First-principles data

formula, symmetry, case, functional, remark, result, experimental value
Sc2O3, P-3m1, "(0001) surface, 16.6 Å film", GGA-PBEsol, -, electron affinity χ 3.24 eV, -
Se5S4, "P1, triclinic", -, PBE+D3(BJ), -, ρ 4.092 g/cm3; average nearest-neighbor distance 2.264 Å; a 6.312 Å; lattice parameter b 6.358 Å; length of lattice vector c 6.367 Å; mean nearest-neighbour (NN) distance of selenium for a coordination number of 2 2.300 Å, -
AlGaMgO4(11-20) slab, "R3m, rhombohedral", 6.3 Å film, BLYP, -, computed E_gap 2.50 eV, -
K3AgH2N2, R3m, -, GGA-PBE, -, cell volume per atom 19.3 Å^3/atom, -
SiC, Cm, "neutral C vacancy (next to 3 C), 30-atom cell", r²SCAN, -, mean outward relaxation of the nearest neighbours around the defect 0.368 Å; maximum change in position of a host atom 0.433 Å, -
LaNiPt4, "Cmmm, orthorhombic", -, GGA-PBEsol, -, density of electronic states g(E) within roughly 0.4 eV on either side of the Fermi level 0.817 states/eV per atom; highest phonon frequency at q = 0 for the cell used in the calculation 270.2 cm^-1; energy relative to the composition-weighted average of LaNi5 and LaPt5 in their P6/mmm forms -40.49 meV atom⁻¹, -
InGaS3, "R32, rhombohedral", -, GGA-PBEsol, -, elastic stiffness coefficient c13 54.01 GPa; elastic stiffness coefficient c33 131.3 GPa; elastic stiffness coefficient c44 20.62 GPa; Poisson's ratio from the Hill-averaged bulk and shear moduli 0.356; aggregate compressional wave velocity V_P 5.132 km/s; v_t (polycrystal) 2.428 km/s, -
HfZr2N3, P-3m1, "C substituting for N (next to 6 Zr), 8.33% C", GGA-PBE, -, density of electronic states g(E) within roughly 0.4 eV on either side of the Fermi level 0.304 states/eV per atom, -
Ti2CN, R-3m, "(10-10) surface, 4.3 Å film", r²SCAN, -, vacuum work function 4.37 eV, -
ordered Ta0.5Nb0.5C, "Pmma, orthorhombic", -, r2SCAN+SOC, -, density of electronic states g(E) within roughly 0.4 eV on either side of the Fermi level 0.361 states/eV per atom, -
ScZn3, P63/mmc, "(0001) surface, 6.5 Å film", GGA-PBE, -, vacuum work function 3.82 eV, -
Si, -, sheet, GGA-PBE, -, in-plane ⟨Y_2D⟩ 71.01 N/m, -
Ir3Pt, "Pm-3m, cubic", -, GGA-PBEsol, -, ρ 22.45 g/cm3; average nearest-neighbor distance 2.723 Å; a 3.850 Å; mean nearest-neighbour (NN) distance of platinum for a coordination number of 12 2.723 Å; mean nearest-neighbour (NN) distance of iridium for a coordination number of 12 2.723 Å, -
PdAl2, -, "(111) film, about 14 Å thick, with Sc for the outermost Al", rev-vdW-DF2, doubtful, density of electronic states g(E) within roughly 0.2 eV on either side of the Fermi level 0.724 states/eV per atom, -
Mg2SnS3(10-10) slab, "P-3m1, trigonal", 13.1 Å film, r²SCAN, -, γ_surf 0.66 J/m^2, -
ordered BeAl1.5Ga0.5O4, "Pm, monoclinic", -, GGA-PBEsol, doubtful: it includes the strain energy of another functional's geometry, energy relative to the composition-weighted average of BeGa2O4 and BeAl2O4 in their P21/m forms 5.398 meV atom⁻¹, -
NaAsH6, R-3m, -, WC, -, computed E_gap 0.00 eV, -
K2Ag4S3, C2/m, -, DFT-LDA, doubtful: it includes the strain energy of another functional's geometry, E_form -0.53 eV atom⁻¹, -
α-Nb2C, "Pnma, orthorhombic", -, GGA-PBEsol, -, density of electronic states g(E) within roughly 0.4 eV on either side of the Fermi level 0.486 states/eV per atom, -
K3TaNbSbO9, "Amm2, orthorhombic", -, MACE-MPA-0 (machine-learned potential), -, E_form -2.37 eV atom⁻¹, -
ordered CsBr0.5Cl0.5, "P4/mmm, tetragonal", -, HSE06@PBE, -, computed E_gap 6.00 eV, -
VIr3, "I4/mmm, tetragonal", -, r2SCAN+SOC, -, density of electronic states g(E) within roughly 0.4 eV on either side of the Fermi level 0.736 states/eV per atom, -
LiTaO3, R-3c, -, r²SCAN, -, E_form -2.93 eV atom⁻¹, "LiTaO3 (hexagonal, R3c): formation enthalpy -1419.2 kJ/mol (298 K)"
ordered CdSe0.5Te0.5(11-20) slab, "R3m, rhombohedral", 4.5 Å film, GGA-PBEsol, -, electron affinity χ 3.63 eV, -